PdRuSbTe3 [Pm], (101) surface by r²SCAN+rVV10 → surface formation energy 0.77 J m-2
BaTb₂O₄ [Pnma] by r²SCAN → average volume per atom 15.8 Å³ per atom
Sc₃TiC₂ [Pmma] by r²SCAN → average volume per atom 16.5 Å³ per atom
NH₄Mo₃S₆·NH₃ [P1], (001) surface by r²SCAN+rVV10 → surface formation energy 0.30 J m-2